Q: What does PBE+D4 give for Ba4P2FCl [C2/m] (under biaxial strain of +1% in the (010) plane, other dimensions fixed)?
A: The E_strained − E_unstrained is 1.304 meV atom⁻¹ and the average in-plane stress (tensile positive) is 0.614 GPa.

Q: What does DFT (LDA) give for Y2HfSiO7 [Cm]?
A: The minimum first-shell coordination distance d_min of Si is 1.630 Å and the maximum first-shell bond length around silicon is 1.668 Å.

Task: estimate the DFT (r2SCAN) result for ordered Sn0.25Si0.25Ge0.5 [P-4m2].
Answer: calculated smallest valence-to-conduction band gap at the same k-point 0.367 eV

In experiments on unstrained GeFe2O4 (spinel, Fd-3m), the density is 5.55 g/cm³. In experiments on unstrained GeFe2O4 (spinel, Fd-3m), a = 8.411 Å.
Task: estimate the DFT-PBEsol result for GeFe2O4 [Fd-3m] (+1.5% biaxial strain in the (111) plane).
Answer: a 8.377 Å, D_calc 5.615 g/cm3, mean nearest-neighbour distance 1.881 Å, minimum first-shell coordination distance d_min of O 1.792 Å and maximum first-shell bond length around oxygen 1.794 Å

Task: estimate the DFT-PBEsol result for Nd2MnO4 [Fmmm] (remark: doubtful: the average over energy may be far from the value at the Fermi level itself, and can even change the other way).
Answer: mean density of states in a window of roughly ±0.4 eV centred on E_F 1.593 states/eV per atom

Q: What does rVV10 give for WNbS2Te2 [P3m1] (uniaxial [11-20] strain of -1%)?
A: The average strain perpendicular to the loading direction is 0.203 %.

Q: What does DFT-PBE give for cubic perovskite CsMgF3 (+2.4% isotropic strain within the (001) plane)?
A: The atomic volume is 16.0 A^3/atom.

Task: estimate the DFT-PBE result for a sheet of SnGeS2TeSe (+3% uniaxial strain in its plane, at right angles to a shortest lattice vector).
Answer: a 3.624 Å, unit cell dimension b 13.37 Å, mean nearest-neighbour distance 2.585 Å, separation of the outermost nuclei along the surface normal 3.914 Å, minimum first-shell coordination distance d_min of Te 2.849 Å and maximum first-shell bond length around tellurium 2.967 Å

Measurements on unstrained SiC (4H, P63mc) find a static permittivity of 10 (300 K).
Q: What does DFT-PBE give for 4H-SiC [P6_3mc] (+1.5% isotropic strain within the (0001) plane)?
A: The total (electronic + ionic) dielectric constant is 10.7.

Q: What does DFT-PBEsol give for ordered Ge1.5Si1.5N4 [P-6] (-1.5% isotropic strain within the (0001) plane)?
A: The calculated bandgap energy is 3.17 eV.

Task: estimate the MACE-MPA-0 (machine-learned potential) result for MgCdZn4O6 [P2/m] (+1.6% biaxial strain in the (001) plane).
Answer: E_strained − E_unstrained 4.562 meV atom⁻¹ and average in-plane stress (tensile positive) 4.143 GPa

Task: estimate the MACE-MPA-0+D3(BJ) (machine-learned potential) result for InAlO3 [R-3c].
Answer: elastic modulus C44 86.65 GPa, ν_H 0.364, longitudinal acoustic velocity (polycrystalline average) 6.481 km/s, S-wave velocity of the polycrystalline material 2.992 km/s and elastic Debye temperature θ_D 465.2 K

Task: estimate the r2SCAN+rVV10 result for HfSnS4 [P-3m1].
Answer: m_e* 0.46 mₑ

Q: What does GFN1-xTB (tight binding) give for Si3C [P3m1]?
A: The mean density of states in a window of roughly ±0.4 eV centred on E_F is 0.180 states/eV per atom.

Q: What does HSE06@PBE give for a freestanding sheet of AlCl3 (in-plane ε_xx = ε_yy = +2%)?
A: The calculated smallest valence-to-conduction band gap at the same k-point is 6.879 eV.

Q: What does PET-OMat-S+D3(BJ) (machine-learned potential) give for Li2CdSnS4 [I-42m] (remark: without LO-TO splitting)?
A: The maximum zone-center phonon frequency (no LO-TO splitting) is 402 cm-1.

Q: What does DFT-PBEsol give for Pb2OF5 [C2/m]?
A: The atomic volume is 16.0 A^3/atom.

Q: What does DFT (LDA) give for TiAl3 [Cmmm]?
A: The mean density of states in a window of roughly ±0.2 eV centred on E_F is 0.568 states/eV per atom and the Fermi velocity averaged over the Fermi surface is 4.608 10⁵ m/s.

Experimentally, WSe2 (P63/mmc) at ambient pressure has a band gap of 1.16 eV (single crystal, indirect, photocurrent spectroscopy).
Task: estimate the GLLB-SC result for 2H-WSe2 [P6_3/mmc] (under 6 GPa).
Answer: calculated bandgap energy 0.94 eV

Task: estimate the DFT-PBEsol result for ordered Mg0.5Zn0.5Se [P3m1].
Answer: hole effective mass m_h* harmonically averaged over directions 0.375 mₑ, isotropic shear modulus μ (Hill approximation) 19.12 GPa, polycrystalline Young's modulus (Hill) 51.41 GPa, elastic modulus C11 82.56 GPa and elastic modulus C12 43.16 GPa

Q: What does PBE+D3(BJ) give for NiSbTe4 [P2/m] (-1.6% isotropic strain within the (010) plane)?
A: The calculated bandgap energy is 0.00 eV.

Task: estimate the DFT (r2SCAN) result for WCrO6 [P4/mmm] (-2% isotropic strain within the (001) plane).
Answer: atomic volume 12.3 A^3/atom

Task: estimate the PET-OMat-S (machine-learned potential) result for Hf2Ti2VSi3 [Pm].
Answer: E_form -0.50 eV per atom

Q: What does DFT-PBE give for TlInBi2F8 [Cm] (+1% uniaxial strain along [100])?
A: The E_strained − E_unstrained is 0.119 meV atom⁻¹ and the σ (uniaxial, tension positive) is 0.334 GPa.